Relaxed structures from a DFT study of Ru(acac)2(CO)2 adsorbed on Al-terminated RuAl(100) precovered with 14.9 Al per nm²

They can include metastable forms and reference structures, such as a clean host or a free molecule. Learned potentials proposed many of the starting structures, and made any amorphous part.

A slab (Al96C12H14O6Ru55), relaxed in rev-vdW-DF2 with the first 72 atoms held:
183
Lattice="12.6974 0 0 0 12.6974 0 0 0 30" pbc="T T F"
Al 0 0 6
Al 4.233 0 6
Al 8.465 0 6
Al 2.116 2.116 6
Al 6.349 2.116 6
Al 10.581 2.116 6
Al 0 4.233 6
Al 4.233 4.233 6
Al 8.465 4.233 6
Al 2.116 6.349 6
Al 6.349 6.349 6
Al 10.581 6.349 6
Al 0 8.465 6
Al 4.233 8.465 6
Al 8.465 8.465 6
Al 2.116 10.581 6
Al 6.349 10.581 6
Al 10.581 10.581 6
Ru 2.116 0 7.496
Ru 6.349 0 7.496
Ru 10.581 0 7.496
Ru 0 2.116 7.496
Ru 4.233 2.116 7.496
Ru 8.465 2.116 7.496
Ru 2.116 4.233 7.496
Ru 6.349 4.233 7.496
Ru 10.581 4.233 7.496
Ru 0 6.349 7.496
Ru 4.233 6.349 7.496
Ru 8.465 6.349 7.496
Ru 2.116 8.465 7.496
Ru 6.349 8.465 7.496
Ru 10.581 8.465 7.496
Ru 0 10.581 7.496
Ru 4.233 10.581 7.496
Ru 8.465 10.581 7.496
Al 0 0 8.993
Al 4.233 0 8.993
Al 8.465 0 8.993
Al 2.116 2.116 8.993
Al 6.349 2.116 8.993
Al 10.581 2.116 8.993
Al 0 4.233 8.993
Al 4.233 4.233 8.993
Al 8.465 4.233 8.993
Al 2.116 6.349 8.993
Al 6.349 6.349 8.993
Al 10.581 6.349 8.993
Al 0 8.465 8.993
Al 4.233 8.465 8.993
Al 8.465 8.465 8.993
Al 2.116 10.581 8.993
Al 6.349 10.581 8.993
Al 10.581 10.581 8.993
Ru 2.116 0 10.489
Ru 6.349 0 10.489
Ru 10.581 0 10.489
Ru 0 2.116 10.489
Ru 4.233 2.116 10.489
Ru 8.465 2.116 10.489
Ru 2.116 4.233 10.489
Ru 6.349 4.233 10.489
Ru 10.581 4.233 10.489
Ru 0 6.349 10.489
Ru 4.233 6.349 10.489
Ru 8.465 6.349 10.489
Ru 2.116 8.465 10.489
Ru 6.349 8.465 10.489
Ru 10.581 8.465 10.489
Ru 0 10.581 10.489
Ru 4.233 10.581 10.489
Ru 8.465 10.581 10.489
Al 6.327 2.133 11.943
Al 10.615 2.082 11.947
Al 0.03 4.211 11.944
Al 8.446 4.25 11.935
Al 2.135 6.328 11.939
Al 10.563 6.369 11.938
Al 4.252 8.447 11.935
Al 12.668 8.486 11.943
Al 2.083 10.615 11.946
Al 6.371 10.564 11.943
Al 0 0 11.988
Al 4.211 0.031 11.95
Al 2.124 2.12 11.993
Al 4.231 4.226 11.983
Al 6.349 6.349 11.972
Al 8.466 8.471 11.983
Al 10.573 10.578 11.993
Al 8.487 12.666 11.951
Ru 6.349 0 13.437
Ru 8.485 2.106 13.421
Ru 10.591 4.218 13.418
Ru 0 6.349 13.43
Ru 2.107 8.479 13.418
Ru 4.213 10.591 13.421
Ru 6.349 4.236 13.546
Ru 8.459 6.346 13.542
Ru 4.239 6.35 13.543
Ru 6.349 8.461 13.547
Ru 2.115 0.019 13.594
Ru 0.018 2.12 13.582
Ru 4.239 2.122 13.597
Ru 2.129 4.24 13.577
Ru 10.569 8.457 13.575
Ru 8.459 10.575 13.599
Ru 12.68 10.577 13.579
Ru 10.583 12.678 13.597
Al 6.433 2.077 14.741
Al 8.52 4.178 14.735
Al 10.62 6.273 14.738
Al 2.078 6.424 14.738
Al 4.178 8.519 14.734
Al 6.264 10.62 14.741
Al 8.421 0.053 14.788
Al 10.542 2.157 14.772
Al 12.654 4.285 14.765
Al 0.043 8.413 14.764
Al 2.156 10.541 14.772
Al 4.277 12.644 14.787
Al 0.001 -0.001 14.856
Al 2.14 2.145 14.93
Al 4.252 4.255 14.904
Al 6.349 6.348 14.877
Al 8.448 8.441 14.904
Al 10.56 10.549 14.93
Al 4.505 2.01 16.624
Al 12.568 2.235 16.615
Al 6.513 4.094 16.592
Al 2.01 4.484 16.6
Al 8.608 6.171 16.594
Al 4.09 6.525 16.593
Al 10.689 8.21 16.603
Al 6.185 8.601 16.59
Al 0.131 10.462 16.615
Al 8.193 10.684 16.622
Al 6.35 -0.001 16.655
Al 8.485 2.126 16.707
Al 10.591 4.208 16.691
Al 0.001 6.348 16.668
Al 2.107 8.489 16.691
Al 4.214 10.57 16.706
Al 10.499 0.205 16.763
Al 2.204 12.491 16.764
Al 2.268 2.23 17.969
Al 10.431 10.468 17.968
Al 4.288 4.307 18.112
Al 6.349 6.348 18.102
Al 8.41 8.388 18.11
Al 0.004 0 18.44
H 0.098 3.833 19.594
H 12.628 8.858 19.589
O 0.39 1.172 19.797
O 12.32 11.519 19.794
C 1.434 2.142 19.87
C 11.284 10.542 19.859
C 0.88 3.493 20.293
H 1.678 4.25 20.325
H 11.047 8.433 20.314
C 11.842 9.194 20.285
C 10.066 11.013 20.536
C 2.638 1.665 20.568
H 3.466 2.379 20.601
H 9.248 10.288 20.575
H 8.11 0.861 20.759
H 4.565 11.805 20.87
C 9.805 12.281 21.033
C 2.877 0.405 21.092
O 10.701 0.518 21.244
H 7.679 11.883 21.206
H 5.004 0.786 21.298
H 0.437 3.423 21.301
H 12.281 9.267 21.294
O 1.97 12.179 21.306
C 8.399 12.694 21.38
Ru 12.683 0.003 21.512
C 4.273 12.682 21.471
H 8.341 0.321 22.43
H 4.308 12.374 22.527
C 0.252 1.242 22.865
C 12.379 11.47 22.865
O 0.392 1.999 23.73
O 12.214 10.718 23.73

A slab (Al96C12H14O6Ru55), relaxed in rev-vdW-DF2 with the first 72 atoms held:
183
Lattice="12.6974 0 0 0 12.6974 0 0 0 30" pbc="T T F"
Al 0 0 6
Al 4.233 0 6
Al 8.465 0 6
Al 2.116 2.116 6
Al 6.349 2.116 6
Al 10.581 2.116 6
Al 0 4.233 6
Al 4.233 4.233 6
Al 8.465 4.233 6
Al 2.116 6.349 6
Al 6.349 6.349 6
Al 10.581 6.349 6
Al 0 8.465 6
Al 4.233 8.465 6
Al 8.465 8.465 6
Al 2.116 10.581 6
Al 6.349 10.581 6
Al 10.581 10.581 6
Ru 2.116 0 7.496
Ru 6.349 0 7.496
Ru 10.581 0 7.496
Ru 0 2.116 7.496
Ru 4.233 2.116 7.496
Ru 8.465 2.116 7.496
Ru 2.116 4.233 7.496
Ru 6.349 4.233 7.496
Ru 10.581 4.233 7.496
Ru 0 6.349 7.496
Ru 4.233 6.349 7.496
Ru 8.465 6.349 7.496
Ru 2.116 8.465 7.496
Ru 6.349 8.465 7.496
Ru 10.581 8.465 7.496
Ru 0 10.581 7.496
Ru 4.233 10.581 7.496
Ru 8.465 10.581 7.496
Al 0 0 8.993
Al 4.233 0 8.993
Al 8.465 0 8.993
Al 2.116 2.116 8.993
Al 6.349 2.116 8.993
Al 10.581 2.116 8.993
Al 0 4.233 8.993
Al 4.233 4.233 8.993
Al 8.465 4.233 8.993
Al 2.116 6.349 8.993
Al 6.349 6.349 8.993
Al 10.581 6.349 8.993
Al 0 8.465 8.993
Al 4.233 8.465 8.993
Al 8.465 8.465 8.993
Al 2.116 10.581 8.993
Al 6.349 10.581 8.993
Al 10.581 10.581 8.993
Ru 2.116 0 10.489
Ru 6.349 0 10.489
Ru 10.581 0 10.489
Ru 0 2.116 10.489
Ru 4.233 2.116 10.489
Ru 8.465 2.116 10.489
Ru 2.116 4.233 10.489
Ru 6.349 4.233 10.489
Ru 10.581 4.233 10.489
Ru 0 6.349 10.489
Ru 4.233 6.349 10.489
Ru 8.465 6.349 10.489
Ru 2.116 8.465 10.489
Ru 6.349 8.465 10.489
Ru 10.581 8.465 10.489
Ru 0 10.581 10.489
Ru 4.233 10.581 10.489
Ru 8.465 10.581 10.489
Al 6.33 2.11 11.931
Al 10.587 2.11 11.943
Al 4.206 4.223 11.948
Al 8.465 4.26 11.939
Al 2.118 6.327 11.947
Al -0.001 8.472 11.942
Al 8.471 12.681 11.948
Al -0.001 0 11.965
Al 4.218 0.001 11.954
Al 2.112 2.111 11.97
Al 0.009 4.224 11.952
Al 6.37 6.385 11.971
Al 10.571 6.362 11.956
Al 4.27 8.468 11.963
Al 8.453 8.47 11.994
Al 2.116 10.586 11.953
Al 6.363 10.556 11.979
Al 10.576 10.583 11.973
Ru 8.438 2.141 13.448
Ru 6.325 4.234 13.428
Ru 6.343 0.022 13.47
Ru 10.575 -0.001 13.527
Ru 4.23 2.141 13.528
Ru 12.687 2.115 13.529
Ru 10.559 4.247 13.472
Ru 0.023 6.341 13.483
Ru 4.242 6.332 13.465
Ru 2.146 8.44 13.47
Ru 10.599 8.471 13.53
Ru 0.003 10.585 13.528
Ru 4.243 10.566 13.506
Ru 2.107 12.69 13.543
Ru 2.129 4.215 13.558
Ru 8.457 6.357 13.579
Ru 8.475 10.583 13.586
Ru 6.362 8.439 13.709
Al 10.523 2.159 14.739
Al 0.053 8.436 14.734
Al 4.261 0.019 14.758
Al 12.674 0.007 14.848
Al 8.426 0.079 14.754
Al 6.355 2.16 14.804
Al 8.409 4.202 14.785
Al 12.658 4.251 14.758
Al 2.157 6.344 14.81
Al 10.618 6.331 14.787
Al 4.177 8.423 14.847
Al 2.152 10.525 14.775
Al 6.321 10.658 14.808
Al 2.108 2.087 14.86
Al 4.268 4.252 14.882
Al 6.293 6.224 14.87
Al 8.574 8.475 14.9
Al 10.609 10.591 14.89
Al 6.401 8.429 16.485
Al 2.199 12.562 16.541
Al 10.435 0.188 16.603
Al 12.512 2.279 16.62
Al 2.003 4.196 16.606
Al 10.52 4.245 16.643
Al 8.466 6.218 16.62
Al 0.164 10.488 16.574
Al 8.334 10.846 16.639
Al 6.33 0.062 16.691
Al 4.28 2.075 16.723
Al 8.451 2.157 16.697
Al 0.05 6.249 16.657
Al 10.985 8.309 16.746
Al 4.257 10.797 16.693
Al 1.953 8.366 16.765
Al 6.38 4.209 16.956
Al 4.074 6.029 17.012
Al 8.693 8.565 17.937
Al 4.268 8.564 17.985
Al 12.681 0.027 18.129
Al 10.653 10.669 18.137
Al 2.027 1.992 18.191
O 4.021 5.563 18.841
Ru 6.087 5.164 19.297
C 7.862 4.768 19.634
H 1.452 4.961 19.57
C 5.809 3.408 19.718
O 8.944 4.396 19.845
C 3.282 6.021 19.916
O 5.974 7.309 20.001
C 4.687 8.072 19.952
O 5.674 2.305 20.07
Al 7.594 8.036 20.144
C 2.193 5.114 20.374
H 5.512 10.072 20.364
C 3.59 7.213 20.457
H 2.59 4.118 20.631
C 4.791 9.351 20.775
H 3.808 9.846 20.781
O 7.751 9.561 21.159
H 9.08 11.879 21.216
H 1.684 5.536 21.252
O 8.588 7.018 21.284
H 2.993 7.573 21.3
H 11.025 5.955 21.492
H 5.074 9.132 21.821
C 8.857 9.843 21.775
C 9.629 7.503 21.889
C 9.824 8.876 22.093
C 9.039 11.281 22.141
C 10.62 6.49 22.366
H 10.731 9.201 22.599
H 9.95 11.454 22.723
H 8.161 11.63 22.705
H 11.44 6.942 22.936
H 10.106 5.736 22.981

A slab (Al96C12H14O6Ru55), relaxed in rev-vdW-DF2 with the first 72 atoms held:
183
Lattice="12.6974 0 0 0 12.6974 0 0 0 30" pbc="T T F"
Al 0 0 6
Al 4.233 0 6
Al 8.465 0 6
Al 2.116 2.116 6
Al 6.349 2.116 6
Al 10.581 2.116 6
Al 0 4.233 6
Al 4.233 4.233 6
Al 8.465 4.233 6
Al 2.116 6.349 6
Al 6.349 6.349 6
Al 10.581 6.349 6
Al 0 8.465 6
Al 4.233 8.465 6
Al 8.465 8.465 6
Al 2.116 10.581 6
Al 6.349 10.581 6
Al 10.581 10.581 6
Ru 2.116 0 7.496
Ru 6.349 0 7.496
Ru 10.581 0 7.496
Ru 0 2.116 7.496
Ru 4.233 2.116 7.496
Ru 8.465 2.116 7.496
Ru 2.116 4.233 7.496
Ru 6.349 4.233 7.496
Ru 10.581 4.233 7.496
Ru 0 6.349 7.496
Ru 4.233 6.349 7.496
Ru 8.465 6.349 7.496
Ru 2.116 8.465 7.496
Ru 6.349 8.465 7.496
Ru 10.581 8.465 7.496
Ru 0 10.581 7.496
Ru 4.233 10.581 7.496
Ru 8.465 10.581 7.496
Al 0 0 8.993
Al 4.233 0 8.993
Al 8.465 0 8.993
Al 2.116 2.116 8.993
Al 6.349 2.116 8.993
Al 10.581 2.116 8.993
Al 0 4.233 8.993
Al 4.233 4.233 8.993
Al 8.465 4.233 8.993
Al 2.116 6.349 8.993
Al 6.349 6.349 8.993
Al 10.581 6.349 8.993
Al 0 8.465 8.993
Al 4.233 8.465 8.993
Al 8.465 8.465 8.993
Al 2.116 10.581 8.993
Al 6.349 10.581 8.993
Al 10.581 10.581 8.993
Ru 2.116 0 10.489
Ru 6.349 0 10.489
Ru 10.581 0 10.489
Ru 0 2.116 10.489
Ru 4.233 2.116 10.489
Ru 8.465 2.116 10.489
Ru 2.116 4.233 10.489
Ru 6.349 4.233 10.489
Ru 10.581 4.233 10.489
Ru 0 6.349 10.489
Ru 4.233 6.349 10.489
Ru 8.465 6.349 10.489
Ru 2.116 8.465 10.489
Ru 6.349 8.465 10.489
Ru 10.581 8.465 10.489
Ru 0 10.581 10.489
Ru 4.233 10.581 10.489
Ru 8.465 10.581 10.489
Al 4.208 0.031 11.943
Al 10.588 2.084 11.945
Al 0.032 4.21 11.937
Al 8.445 4.248 11.941
Al 10.56 6.371 11.937
Al 4.252 8.444 11.944
Al 12.682 8.486 11.945
Al 2.088 10.595 11.946
Al 6.367 10.561 11.94
Al 8.491 12.684 11.949
Al 2.124 2.119 11.978
Al 6.329 2.139 11.95
Al 4.235 4.238 11.986
Al 2.143 6.329 11.951
Al 6.346 6.35 11.983
Al 8.462 8.463 11.976
Al 10.585 10.588 11.986
Al 12.686 12.683 11.983
Ru 6.338 0.009 13.429
Ru 10.584 4.229 13.407
Ru 0.005 6.332 13.426
Ru 4.23 10.591 13.42
Ru -0.001 2.1 13.518
Ru 8.462 2.117 13.463
Ru 2.12 8.468 13.451
Ru 10.571 8.466 13.545
Ru 8.462 10.575 13.542
Ru 2.101 12.694 13.549
Ru 4.23 2.132 13.586
Ru 2.131 4.228 13.593
Ru 6.361 4.236 13.553
Ru 4.243 6.357 13.582
Ru 8.455 6.355 13.563
Ru 6.359 8.46 13.564
Ru 12.692 10.583 13.596
Ru 10.585 12.693 13.611
Al 12.641 4.243 14.743
Al 10.627 6.293 14.737
Al 0.032 8.388 14.732
Al 8.389 0.029 14.754
Al 6.376 2.077 14.794
Al 10.567 2.18 14.773
Al 8.532 4.195 14.756
Al 2.074 6.386 14.775
Al 4.199 8.542 14.754
Al 2.172 10.557 14.782
Al 6.3 10.636 14.75
Al 4.264 12.655 14.76
Al 0.005 0.007 14.929
Al 2.095 2.094 14.851
Al 4.274 4.255 14.892
Al 6.358 6.343 14.913
Al 8.468 8.474 14.901
Al 10.557 10.557 14.9
Al 10.384 0.1 16.587
Al 8.476 2.096 16.644
Al 1.949 4.229 16.625
Al 8.62 6.191 16.616
Al 0.019 6.294 16.63
Al 4.131 6.606 16.646
Al 10.738 8.278 16.622
Al 2.12 8.449 16.65
Al 6.194 8.625 16.62
Al 0.111 10.272 16.624
Al 6.314 0.02 16.73
Al 4.229 1.962 16.686
Al 12.674 2.226 16.673
Al 6.62 4.091 16.725
Al 10.614 4.222 16.696
Al 4.222 10.615 16.713
Al 8.297 10.752 16.651
Al 2.255 12.669 16.661
Al 4.285 4.331 17.985
Al 12.628 12.516 18.011
Al 8.464 8.466 18.116
Al 6.394 6.394 18.172
Al 10.546 10.53 18.16
H 12.142 6.387 19.414
Al 0.133 2.01 19.463
O 3.588 4.166 19.633
O 12.564 3.863 19.704
H 10.371 6.325 19.708
H 2.581 12.371 19.728
C 11.373 4.421 19.833
H 8.885 0.681 20.043
C 10.217 3.643 20.015
H 9.258 4.161 20.024
C 11.344 5.903 19.998
O 11.352 1.593 20.439
C 10.243 2.288 20.367
O 1.655 2.204 20.457
C 8.997 1.544 20.722
H 8.103 2.177 20.652
C 2.746 0.041 20.756
C 2.81 1.527 20.779
Ru 1.865 4.32 20.895
C 3.849 3.754 20.967
C 3.88 2.276 21.119
H 11.515 6.146 21.063
H 3.683 12.308 21.13
C 2.126 6.109 21.228
H 5.928 4.172 21.321
O 2.296 7.238 21.433
H 1.907 12.37 21.369
H 4.793 1.791 21.472
H 4.867 5.597 21.456
H 9.084 1.136 21.742
C 4.937 4.522 21.664
C 1.098 4.174 22.569
H 4.877 4.362 22.75
O 0.682 4.081 23.648

A slab (Al96C12H14O6Ru55), relaxed in rev-vdW-DF2 with the first 72 atoms held:
183
Lattice="12.6974 0 0 0 12.6974 0 0 0 30" pbc="T T F"
Al 0 0 6
Al 4.233 0 6
Al 8.465 0 6
Al 2.116 2.116 6
Al 6.349 2.116 6
Al 10.581 2.116 6
Al 0 4.233 6
Al 4.233 4.233 6
Al 8.465 4.233 6
Al 2.116 6.349 6
Al 6.349 6.349 6
Al 10.581 6.349 6
Al 0 8.465 6
Al 4.233 8.465 6
Al 8.465 8.465 6
Al 2.116 10.581 6
Al 6.349 10.581 6
Al 10.581 10.581 6
Ru 2.116 0 7.496
Ru 6.349 0 7.496
Ru 10.581 0 7.496
Ru 0 2.116 7.496
Ru 4.233 2.116 7.496
Ru 8.465 2.116 7.496
Ru 2.116 4.233 7.496
Ru 6.349 4.233 7.496
Ru 10.581 4.233 7.496
Ru 0 6.349 7.496
Ru 4.233 6.349 7.496
Ru 8.465 6.349 7.496
Ru 2.116 8.465 7.496
Ru 6.349 8.465 7.496
Ru 10.581 8.465 7.496
Ru 0 10.581 7.496
Ru 4.233 10.581 7.496
Ru 8.465 10.581 7.496
Al 0 0 8.993
Al 4.233 0 8.993
Al 8.465 0 8.993
Al 2.116 2.116 8.993
Al 6.349 2.116 8.993
Al 10.581 2.116 8.993
Al 0 4.233 8.993
Al 4.233 4.233 8.993
Al 8.465 4.233 8.993
Al 2.116 6.349 8.993
Al 6.349 6.349 8.993
Al 10.581 6.349 8.993
Al 0 8.465 8.993
Al 4.233 8.465 8.993
Al 8.465 8.465 8.993
Al 2.116 10.581 8.993
Al 6.349 10.581 8.993
Al 10.581 10.581 8.993
Ru 2.116 0 10.489
Ru 6.349 0 10.489
Ru 10.581 0 10.489
Ru 0 2.116 10.489
Ru 4.233 2.116 10.489
Ru 8.465 2.116 10.489
Ru 2.116 4.233 10.489
Ru 6.349 4.233 10.489
Ru 10.581 4.233 10.489
Ru 0 6.349 10.489
Ru 4.233 6.349 10.489
Ru 8.465 6.349 10.489
Ru 2.116 8.465 10.489
Ru 6.349 8.465 10.489
Ru 10.581 8.465 10.489
Ru 0 10.581 10.489
Ru 4.233 10.581 10.489
Ru 8.465 10.581 10.489
Al 4.215 0.024 11.936
Al 6.329 2.139 11.944
Al 10.59 2.084 11.945
Al 0.017 4.22 11.927
Al 8.442 4.256 11.947
Al 2.138 6.338 11.939
Al 10.556 6.368 11.94
Al 4.253 8.441 11.947
Al 6.371 10.555 11.941
Al 2.123 2.114 11.967
Al 4.238 4.233 11.976
Al 6.35 6.35 11.986
Al 8.461 8.463 11.983
Al 12.682 8.499 11.954
Al 2.081 10.593 11.953
Al 10.593 10.594 12
Al 8.499 12.678 11.952
Al 12.686 12.677 11.994
Ru 6.345 0.003 13.421
Ru 8.466 2.118 13.436
Ru 10.584 4.236 13.425
Ru 0.001 6.342 13.424
Ru 2.115 8.46 13.448
Ru 4.235 10.581 13.42
Ru 2.125 0.004 13.539
Ru 0.001 2.121 13.5
Ru 2.121 4.231 13.517
Ru 10.576 8.465 13.542
Ru 4.222 2.127 13.567
Ru 6.336 4.236 13.562
Ru 4.233 6.338 13.566
Ru 8.458 6.357 13.582
Ru 6.359 8.455 13.578
Ru 8.467 10.576 13.559
Ru 10.59 0.001 13.674
Ru 12.695 10.588 13.681
Al 12.672 4.268 14.742
Al 8.376 0.045 14.766
Al 6.391 2.077 14.761
Al 10.557 2.206 14.763
Al 8.501 4.184 14.755
Al 10.632 6.303 14.753
Al 2.071 6.367 14.765
Al 0.032 8.372 14.771
Al 4.191 8.507 14.759
Al 2.206 10.542 14.774
Al 6.297 10.628 14.752
Al 4.288 12.653 14.75
Al 0.058 0.067 14.903
Al 2.087 2.132 14.864
Al 4.213 4.24 14.907
Al 6.339 6.336 14.915
Al 8.48 8.471 14.92
Al 10.539 10.534 14.918
Al 10.422 0.177 16.528
Al 4.303 2.01 16.589
Al 10.575 4.237 16.649
Al 8.604 6.203 16.621
Al 6.215 8.596 16.611
Al 0.169 10.39 16.565
Al 6.327 0.033 16.686
Al 8.465 2.126 16.693
Al 12.627 2.344 16.697
Al 6.489 4.069 16.684
Al 1.972 4.304 16.674
Al 0.028 6.313 16.698
Al 4.075 6.497 16.683
Al 10.747 8.229 16.725
Al 2.128 8.449 16.667
Al 4.253 10.568 16.703
Al 8.237 10.731 16.678
Al 2.359 12.582 16.666
Al 0.036 12.694 17.918
Al 10.562 10.586 18.012
Al 4.205 4.222 18.188
Al 6.365 6.359 18.173
Al 8.443 8.447 18.173
Al 2.153 2.036 18.332
H 4.625 0.469 19.108
O 12.297 12.342 19.622
H 8.962 12.4 19.558
O 11.658 3.633 19.699
C 11.023 11.549 19.8
O 2.193 1.207 20.148
C 12.171 2.659 20.072
C 9.901 12.487 20.115
C 4.559 0.794 20.165
H 4.775 1.874 20.174
H 5.327 0.259 20.736
C 3.191 0.522 20.704
H 12.165 9.901 20.656
H 7.882 1.312 20.855
C 11.278 10.513 20.893
Ru 0.144 1.193 21.002
H 10.409 9.84 20.966
C 9.953 0.725 21.107
H 9.006 2.652 21.243
C 8.769 1.593 21.441
C 3.046 12.271 21.699
O 11.017 0.965 21.877
H 11.427 10.994 21.871
H 3.972 11.785 22.005
O 0.71 12.291 22.223
C 0.669 2.412 22.301
C 1.869 11.802 22.345
H 8.537 1.51 22.514
H 1.794 9.695 22.644
O 0.994 3.172 23.108
C 1.981 10.6 23.245
H 2.979 10.507 23.69
H 1.214 10.647 24.027

A slab (Al96C12H14O6Ru55), relaxed in rev-vdW-DF2 with the first 72 atoms held:
183
Lattice="12.6974 0 0 0 12.6974 0 0 0 30" pbc="T T F"
Al 0 0 6
Al 4.233 0 6
Al 8.465 0 6
Al 2.116 2.116 6
Al 6.349 2.116 6
Al 10.581 2.116 6
Al 0 4.233 6
Al 4.233 4.233 6
Al 8.465 4.233 6
Al 2.116 6.349 6
Al 6.349 6.349 6
Al 10.581 6.349 6
Al 0 8.465 6
Al 4.233 8.465 6
Al 8.465 8.465 6
Al 2.116 10.581 6
Al 6.349 10.581 6
Al 10.581 10.581 6
Ru 2.116 0 7.496
Ru 6.349 0 7.496
Ru 10.581 0 7.496
Ru 0 2.116 7.496
Ru 4.233 2.116 7.496
Ru 8.465 2.116 7.496
Ru 2.116 4.233 7.496
Ru 6.349 4.233 7.496
Ru 10.581 4.233 7.496
Ru 0 6.349 7.496
Ru 4.233 6.349 7.496
Ru 8.465 6.349 7.496
Ru 2.116 8.465 7.496
Ru 6.349 8.465 7.496
Ru 10.581 8.465 7.496
Ru 0 10.581 7.496
Ru 4.233 10.581 7.496
Ru 8.465 10.581 7.496
Al 0 0 8.993
Al 4.233 0 8.993
Al 8.465 0 8.993
Al 2.116 2.116 8.993
Al 6.349 2.116 8.993
Al 10.581 2.116 8.993
Al 0 4.233 8.993
Al 4.233 4.233 8.993
Al 8.465 4.233 8.993
Al 2.116 6.349 8.993
Al 6.349 6.349 8.993
Al 10.581 6.349 8.993
Al 0 8.465 8.993
Al 4.233 8.465 8.993
Al 8.465 8.465 8.993
Al 2.116 10.581 8.993
Al 6.349 10.581 8.993
Al 10.581 10.581 8.993
Ru 2.116 0 10.489
Ru 6.349 0 10.489
Ru 10.581 0 10.489
Ru 0 2.116 10.489
Ru 4.233 2.116 10.489
Ru 8.465 2.116 10.489
Ru 2.116 4.233 10.489
Ru 6.349 4.233 10.489
Ru 10.581 4.233 10.489
Ru 0 6.349 10.489
Ru 4.233 6.349 10.489
Ru 8.465 6.349 10.489
Ru 2.116 8.465 10.489
Ru 6.349 8.465 10.489
Ru 10.581 8.465 10.489
Ru 0 10.581 10.489
Ru 4.233 10.581 10.489
Ru 8.465 10.581 10.489
Al 4.228 0.043 11.934
Al 10.595 2.092 11.944
Al 0.025 4.22 11.945
Al 8.437 4.25 11.949
Al 4.233 8.418 11.933
Al 2.075 10.587 11.933
Al 6.396 10.582 11.934
Al 2.126 2.141 11.971
Al 6.328 2.129 11.962
Al 4.238 4.23 12.001
Al 2.14 6.345 11.959
Al 6.343 6.319 11.977
Al 10.564 6.378 11.95
Al 8.496 8.471 11.978
Al 12.683 8.483 11.961
Al 10.583 10.574 11.999
Al 8.467 12.673 11.959
Al 12.673 12.689 11.969
Ru 4.236 10.579 13.339
Ru 8.462 2.109 13.447
Ru 10.584 4.231 13.421
Ru 6.362 8.453 13.44
Ru 2.106 0.012 13.453
Ru 0.01 2.11 13.546
Ru 0.005 6.351 13.45
Ru 2.145 8.501 13.481
Ru 6.311 12.667 13.486
Ru 4.227 2.099 13.592
Ru 2.122 4.234 13.57
Ru 6.343 4.238 13.604
Ru 4.245 6.353 13.598
Ru 8.447 6.368 13.565
Ru 10.575 8.47 13.61
Ru 0.016 10.583 13.584
Ru 8.461 10.567 13.601
Ru 10.578 12.691 13.567
Al 8.406 0.041 14.765
Al 6.391 2.056 14.776
Al 10.55 2.165 14.767
Al 8.529 4.195 14.753
Al 12.649 4.264 14.776
Al 10.619 6.285 14.761
Al 2.073 6.409 14.764
Al 0.06 8.423 14.78
Al 4.271 8.564 14.768
Al 6.251 10.542 14.774
Al 2.228 10.617 14.793
Al 4.193 12.583 14.801
Al 0.011 0.001 14.858
Al 2.114 2.106 14.877
Al 4.225 4.228 14.934
Al 6.343 6.407 14.927
Al 8.405 8.47 14.937
Al 10.588 10.589 14.926
Al 2.033 0.049 16.641
Al 10.415 0.141 16.634
Al 4.344 1.953 16.591
Al 6.529 4.093 16.593
Al 8.608 6.195 16.642
Al 4.067 6.563 16.596
Al 10.719 8.295 16.617
Al 2.169 8.54 16.626
Al 0.153 10.48 16.579
Al 8.26 10.749 16.621
Al 6.28 12.644 16.633
Al 8.476 2.108 16.668
Al 12.57 2.22 16.712
Al 10.593 4.215 16.712
Al 1.962 4.433 16.667
Al 12.694 6.341 16.687
Al 5.848 8.957 17.076
Al 3.946 10.877 17.238
Al 4.295 4.253 18.035
Al 6.311 6.404 18.071
Al 8.39 8.487 18.075
Al 10.576 10.537 18.089
O 2.836 11.94 18.22
Al 2.178 2.268 18.295
Al 12.516 12.61 18.378
C 1.899 0.216 18.752
H 10.101 1.847 19.351
H 1.662 5.268 19.947
H 9.659 0.254 19.98
O 1.67 2.638 20.127
O 12.3 0.573 20.196
C 10.02 1.253 20.281
H 6.2 1.965 20.6
Ru 1.634 0.536 20.728
C 11.36 1.148 20.933
H 9.284 1.725 20.942
C 2.406 3.491 20.863
C 1.834 4.864 20.961
O 3.611 0.735 21.133
C 1.663 11.453 21.118
O 1.705 10.309 21.334
C 4.215 1.831 21.359
C 3.609 3.131 21.415
H 0.845 4.811 21.447
H 2.483 5.549 21.519
C 5.701 1.728 21.558
H 5.977 0.708 21.85
H 4.195 3.92 21.889
C 11.559 1.637 22.212
H 6.059 2.454 22.301
O 1.188 1.255 22.696
H 10.67 2.065 22.672
C 0.038 1.665 23.024
C 12.623 2.244 24.414
H 0.663 3.053 24.53
H 11.622 2.629 24.638
H 0.187 1.467 25.148
